First-principles data

- O₃PbZr in Pbam, Ptᵢ center: G0W0 from r2SCAN + r2SCAN relaxation energies (remark: a lower state may be missing; spin-orbit coupling matters here, and is left out; less sure for a partly filled d or f shell; the host's gap is unsure; not converged with the cell's size; not checked against measurements) (+2/0) thermodynamic transition level above the valence band edge 1.99 eV, (0/−2) thermodynamic transition level above the valence band edge 3.35 eV, (−2/−4) thermodynamic transition level above the valence band edge 3.60 eV
- zinc-blende SeZn in F4̄3m, Bi_Se center: HSE (remark: spin-orbit coupling matters here, and is left out; a charge may not be stable; the host's gap may be too narrow; not checked against measurements) (+3/+1) thermodynamic transition level above the valence band edge 0.04 eV, (+3/+1) thermodynamic transition level below the conduction band edge 2.38 eV
- beta-Si3N4 in P63/m, Hf on Si's site next to Mg on Si's site, in its lowest form at each charge: HSE (remark: not checked against measurements) (−1/−2) thermodynamic transition level above the valence band edge 1.56 eV, pressure coefficient of ε(-1/-2) − E_V 8 meV/GPa, d[E_C − ε(-1/-2)]/dP 6 meV/GPa
- m-O₂Zr, Nb_Zr center, total magnetization (μB): 1 for q = 0, 2 for q = -1: HSE (0/−1) thermodynamic transition level above the valence band edge 4.46 eV, (0/−1) thermodynamic transition level below the conduction band edge 0.83 eV
- Cl on an outer S site in free-standing monolayer TiS₃: r2SCAN+rVV10 (remark: such values missed their lab check) (+1/0) thermodynamic transition level above the valence band edge 0.18 eV, (+1/0) thermodynamic transition level below the conduction band edge 0.34 eV, (+1/0) charge transition level relative to the vacuum level -5.41 eV
- Al₃GaP₄ in P4̄3m, Bᵢ center, atomically ordered alloy: HSE (remark: a lower state may be missing; a charge may not be stable; this method missed its lab check) (+1/0) thermodynamic transition level above the valence band edge 1.73 eV, (+1/0) thermodynamic transition level below the conduction band edge 0.58 eV, (0/−1) thermodynamic transition level above the valence band edge 1.86 eV, (0/−1) thermodynamic transition level below the conduction band edge 0.45 eV
- wurtzite BeO in P6₃mc, Auᵢ center: G0W0 from r2SCAN + r2SCAN relaxation energies (remark: a lower state may be missing; spin-orbit coupling matters here, and is left out; less sure for a partly filled d or f shell; a charge may not be stable; the carriers may be the host's own; an unsure finite-size correction; the host's gap may be too narrow; not converged with the cell's size; not checked against measurements) (+4/+3) thermodynamic transition level above the valence band edge 0.30 eV
- Al₃InP₄ in P4̄3m, Ruᵢ center, atomically ordered alloy: DD-RSH-CAM (remark: a lower state may be missing; less sure for a partly filled d or f shell; this method missed its lab check) (+2/+1) thermodynamic transition level above the valence band edge 0.72 eV, (+2/+1) thermodynamic transition level below the conduction band edge 1.83 eV, (+1/0) thermodynamic transition level above the valence band edge 1.22 eV, (+1/0) thermodynamic transition level below the conduction band edge 1.32 eV
- 4H-CSi, vanadium incorporated on the silicon sublattice paired with fluorine incorporated on the carbon sublattice, ground-state structure at each charge state q: HSE (remark: not checked against measurements) (0/−1) thermodynamic transition level above the valence band edge 2.59 eV, pressure coefficient of ε(0/-1) − E_V 4 meV/GPa, d[E_C − ε(0/-1)]/dP -2 meV/GPa
- added cobalt atom in sp²-hybridized amorphous BN, averaged over the lowest-energy site in each cell: r2SCAN+rVV10 on r2SCAN geometries (remark: not checked against measurements; the glass is a bond-switching model; the guest binds to a flaw of the glass in some cells) (+1/−1) thermodynamic transition level above the valence band edge 0.88 eV
- diamond cubic Si in Fd3̄m, (Cᵢ + Te_Si) complex, total magnetization (μB): 1 for q = +1, 0 for q = 0: HSE (+1/0) thermodynamic transition level above the valence band edge 0.59 eV, (+1/0) thermodynamic transition level below the conduction band edge 0.55 eV
- α-Al₂O₃, Si_Al center, spin-polarized, total moment 1 μB at charge state 0 and 0 μB at charge state -1, not the lowest-energy structure but a metastable one at charge state 0: HSE (remark: it has rearranged away from the named sites; one charge is never the lowest (negative U)) (0/−1) thermodynamic transition level above the valence band edge 5.70 eV, (0/−1) thermodynamic transition level below the conduction band edge 2.41 eV
- HfO₄Zr in Pc, (V_O + Sc_Hf) complex, 2Hf+1Zr-coordinated O site (mean 2.11 Å), net spin polarization 1 μB in the 0 charge state and 0 μB in the -1 charge state, -1 state taken in its metastable configuration: DD-r2SCAN (0/−1) thermodynamic transition level above the valence band edge 4.90 eV, (0/−1) thermodynamic transition level below the conduction band edge 1.43 eV
- AlGa₃P₄ in P4̄3m, Moᵢ center, atomically ordered alloy: r2SCAN with HSE06 band edges (remark: a lower state may be missing; less sure for a partly filled d or f shell) (+2/+1) thermodynamic transition level above the valence band edge 0.47 eV, (+2/+1) thermodynamic transition level below the conduction band edge 1.81 eV, (+1/0) thermodynamic transition level above the valence band edge 1.04 eV, (+1/0) thermodynamic transition level below the conduction band edge 1.25 eV
- zinc-blende InP in F-43m, Se on P's site next to interstitial H, in its lowest form at each charge: DD-r2SCAN (remark: the pair may not be bound) (+2/0) thermodynamic transition level above the valence band edge 0.79 eV, pressure coefficient of ε(+2/0) − E_V -41 meV/GPa, d[E_C − ε(+2/0)]/dP 129 meV/GPa
- wurtzite GaN in P63mc, Mn on Ga's site next to a vacancy of N, net spin 3 μB at charge +2 and 4 μB at charge +1: HISS (remark: this method missed its lab check) (+2/+1) thermodynamic transition level above the valence band edge 0.72 eV, (+2/+1) thermodynamic transition level below the conduction band edge 3.34 eV
- ferroelectric LiTaO3 in R3c, Au on Li's site: HSE (remark: spin-orbit coupling matters here, and is left out; less sure for a partly filled d or f shell; the host's gap is unsure) (+4/+2) thermodynamic transition level above the valence band edge 1.82 eV, (+4/+2) thermodynamic transition level below the conduction band edge 3.61 eV, (+2/0) thermodynamic transition level above the valence band edge 2.23 eV, (+2/0) thermodynamic transition level below the conduction band edge 3.19 eV
- rhombohedral Bi2Te3 in R-3m, interstitial Li: DD-RSH-CAM + a hydrogenic model with r2SCAN's band mass (remark: a lower state may be missing; spin-orbit coupling matters here, and is left out; this method missed its lab check) (+1/0) thermodynamic transition level above the valence band edge 0.70 eV, (+1/0) thermodynamic transition level below the conduction band edge 0.00 eV
- zinc-blende GaAs in F-43m, N on As's site next to a vacancy of As, net spin 0 μB at charge +3 and 1 μB at charge +2: DD-r2SCAN (remark: one charge is never the lowest (negative U)) (+3/+2) thermodynamic transition level above the valence band edge 0.22 eV, (+3/+2) thermodynamic transition level below the conduction band edge 1.12 eV
- oxygen interstitial (O_i) in a-In-Ga-Zn-O with In:Ga:Zn = 4:1:1, site average: HSE06 (relaxed in HSE06) (remark: a learned potential made the glass; not checked against measurements, and a related check on crystals missed) (−1/−2) thermodynamic transition level above the valence band edge 1.15 eV
- YAG (Al₅O₁₂Y₃) in Ia3̄d, Sc_Y center: G0W0 from r2SCAN + r2SCAN relaxation energies (remark: less sure for a partly filled d or f shell; the carriers may be the host's own; a charge may not be stable; the host's gap may be too narrow; not converged with the cell's size; not checked against measurements) (0/−1) thermodynamic transition level above the valence band edge 6.90 eV
- rutile TiO2 in P42/mnm, Au on Ti's site, net spin 1 μB at charge 0 and 0 μB at charge -1, in a metastable form at charge 0 and -1: DD-r2SCAN (remark: one charge is never the lowest (negative U); depends on the cell's size; a lower state was found) (0/−1) thermodynamic transition level above the valence band edge 1.76 eV, (0/−1) thermodynamic transition level below the conduction band edge 1.72 eV
- A-La₂O₃, Bi_La center: DD-RSH-CAM (remark: spin-orbit coupling matters here, and is left out; r2SCAN misplaces the host's 4f levels; the host's gap may be too wide) (0/−2) thermodynamic transition level above the valence band edge 4.58 eV, (0/−2) thermodynamic transition level below the conduction band edge 1.65 eV, (−2/−4) thermodynamic transition level above the valence band edge 4.70 eV, (−2/−4) thermodynamic transition level below the conduction band edge 1.54 eV
- Al2SbAs in P-4m2, Rh on Al's site, an ordered alloy: r2SCAN+rVV10 with HSE06 band edges (remark: spin-orbit coupling matters here, and is left out; less sure for a partly filled d or f shell; a charge may not be stable) (+2/+1) thermodynamic transition level above the valence band edge 0.01 eV, (+2/+1) thermodynamic transition level below the conduction band edge 1.32 eV